{"formula": "Pb3Sn3SeTe5", "sg": "P2/m", "case": "point defect Al_Pb (next to 6 Te), 1 in 6", "xc": "BEEF-vdW", "substitution energy [eV]": 0.90}
{"formula": "PdSi3P2", "sg": "P1", "case": "point defect In_Si (site 6 of 6), 1 in 18", "xc": "r2SCAN meta-GGA", "substitution energy [eV]": 1.03}
{"formula": "In5Al2N3As4", "sg": "R3m", "case": "Zn substituting for In (site 5 of 5), 1 in 15", "xc": "PET-MAD-S 1.6 (machine-learned potential)", "substitution energy [eV]": -0.12}
{"formula": "Hf2Ge", "sg": "I4/mcm", "case": "point defect Be_Ge, 1 in 8", "xc": "rev-vdW-DF2", "remark": "doubtful: it includes the strain energy of another functional's geometry", "substitution energy [eV]": 1.61}
{"formula": "HfCuGe2", "sg": "P4/nmm", "case": "point defect Ti_Hf, 1 in 8", "xc": "DFT (PBEsol)", "substitution energy [eV]": 0.32}
{"formula": "C15 TaV2", "sg": "Fd-3m", "case": "point defect Sb_V, 1 in 16", "xc": "DFT (PBEsol)", "substitution energy [eV]": -0.55}
{"formula": "Al2NP", "sg": "P-4m2", "case": "C substituting for N, 1 in 8", "xc": "DFT-LDA", "remark": "doubtful: it includes the strain energy of another functional's geometry", "substitution energy [eV]": 3.27}
{"formula": "wurtzite zinc monoselenide", "case": "point defect C_Se, 1 in 18", "xc": "r2SCAN+rVV10", "substitution energy [eV]": 5.98}
{"formula": "BaSrPt", "sg": "F-43m", "case": "Cu substituting for Pt, 1 in 8", "xc": "DFT (PBEsol)", "remark": "doubtful", "substitution energy [eV]": 2.06}
{"formula": "Mo7Cr", "sg": "R-3m", "case": "point defect W_Cr, 1 in 4", "xc": "rMS-RPBEl", "remark": "doubtful: it includes the strain energy of another functional's geometry", "substitution energy [eV]": -0.47}
{"formula": "Rh3CuAl2", "sg": "P4/mmm", "case": "point defect Sn_Al, 1 in 8", "xc": "HSE06 hybrid DFT", "substitution energy [eV]": 1.45}
{"formula": "Sc6IrTe2", "sg": "P31m", "case": "point defect Sn_Ir, 1 in 6", "xc": "HSE06 hybrid DFT", "remark": "doubtful: it includes the strain energy of another functional's geometry", "substitution energy [eV]": 0.96}
{"formula": "Cd2HgZnTe4", "sg": "R3m", "case": "Li substituting for Hg, 1 in 4", "xc": "r2SCAN meta-GGA", "substitution energy [eV]": -0.90}
{"formula": "La3Pd4", "sg": "R-3", "case": "point defect Ba_La, 1 in 12", "xc": "HSE06 hybrid DFT", "remark": "doubtful: it includes the strain energy of another functional's geometry", "substitution energy [eV]": 0.94}
{"formula": "PtNiCuAl", "sg": "Pmmm", "case": "point defect Mn_Ni, 1 in 8", "xc": "r2SCAN meta-GGA", "substitution energy [eV]": 0.15}
{"formula": "Ba2Mg3In4Al", "sg": "P-4m2", "case": "point defect Pb_In (site 3 of 3), 1 in 16", "xc": "HSE06 hybrid DFT", "substitution energy [eV]": -0.22}
{"formula": "Ta5VSn2", "sg": "P-4m2", "case": "Nb substituting for V, 1 in 4", "xc": "PET-MAD-S 1.6 (machine-learned potential)", "substitution energy [eV]": -0.31}
{"formula": "Ag4Al5", "sg": "P-1", "case": "point defect Li_Ag (site 1 of 2), 1 in 16", "xc": "r2SCAN+D3(BJ)-ATM", "remark": "doubtful: it includes the strain energy of another functional's geometry", "substitution energy [eV]": -0.44}
{"formula": "In3Se4", "case": "point defect Pb_In (6-fold site) in a sheet, 1 in 12", "xc": "PET-MAD-S 1.6 (machine-learned potential)", "substitution energy [eV]": 0.03}
{"formula": "YbMgSn", "sg": "P31m", "case": "point defect Ga_Sn (next to 3 Mg and 6 Yb), 1 in 9", "xc": "mBEEF", "substitution energy [eV]": 0.89}
{"formula": "In3GaAl3P7", "sg": "R3m", "case": "point defect Hg_In (site 1 of 3), 1 in 9", "xc": "MACE-MPA-0 (machine-learned potential)", "substitution energy [eV]": 0.88}
{"formula": "Sr2Pd3AlSi4", "sg": "C222", "case": "point defect Ag_Pd (5-fold site), 1 in 9", "xc": "r2SCAN meta-GGA", "substitution energy [eV]": 1.57}
{"formula": "Cu3Au-type PdCu3", "case": "point defect Bi_Cu, 1 in 24", "xc": "BEEF-vdW", "remark": "doubtful: it includes the strain energy of another functional's geometry", "substitution energy [eV]": 0.41}
{"formula": "TiTa2", "sg": "I4/mmm", "case": "point defect Hf_Ta, 1 in 18", "xc": "OFR2", "remark": "doubtful: it includes the strain energy of another functional's geometry", "substitution energy [eV]": 0.17}
{"formula": "Ca6Mg2O", "sg": "Fm-3m", "case": "N substituting for O, 1 in 4", "xc": "HSE06 hybrid DFT", "substitution energy [eV]": 3.06}
{"formula": "In2GaBAs4", "sg": "Pmm2", "case": "point defect C_As (next to 2 B), 1 in 16", "xc": "r2SCAN meta-GGA", "substitution energy [eV]": 1.70}
{"formula": "AlB3As4", "sg": "R3m", "case": "Si substituting for As (site 4 of 4), 1 in 16", "xc": "SevenNet-0 (machine-learned potential)", "substitution energy [eV]": 0.75}
{"formula": "chalcopyrite zinc tin diarsenide", "case": "point defect Ge_Zn, 1 in 8", "xc": "DFT-LDA", "remark": "doubtful: it includes the strain energy of another functional's geometry", "substitution energy [eV]": 1.58}
{"formula": "2H-niobium(IV) sulfide", "case": "point defect F_S, 1 in 16", "xc": "PET-MAD-S 1.6 (machine-learned potential)", "remark": "doubtful: it includes the strain energy of another functional's geometry", "substitution energy [eV]": -2.38}
{"formula": "Tl2PdCl3Br", "sg": "Amm2", "case": "Se substituting for Br, 1 in 4", "xc": "r2SCAN meta-GGA", "remark": "doubtful: the run may have ended in a false, metastable or unconverged electronic or spin state", "substitution energy [eV]": 1.83}
{"formula": "chalcopyrite CuBS2", "case": "point defect Re_Cu, 1 in 8", "xc": "r2SCAN meta-GGA", "substitution energy [eV]": 4.18}
{"formula": "La3Co3Sb", "sg": "P63/m", "case": "point defect Bi_Sb, 1 in 4", "xc": "HSE06 hybrid DFT", "remark": "doubtful: the cells may be in different spin or electronic states, so their differences needn't come from the stated change", "substitution energy [eV]": 0.16}